Simulation summary

Q: What does DFT (r2SCAN) give for Rh6AsP3 [Fmm2]?
A: The mean interatomic distance between arsenic and its 7 nearest neighbouring atoms is 2.483 Å.